crystal & case & functional & remark & E(+2/+1) − EV, with EV of amorphous Hf0.5Zr0.5O2 [eV] \\
\hline
an O vacancy with added H near the interface of amorphous Hf0.5Zr0.5O2 on amorphous SiO2 & 1.2 Å into the amorphous Hf0.5Zr0.5O2 from interface 1 & DFT-r2SCAN & one site in one model; a metastable level in HSE06; the passivant doesn't stay bonded at the defect; the same calculation in HSE06 missed its lab check & 0.81 \\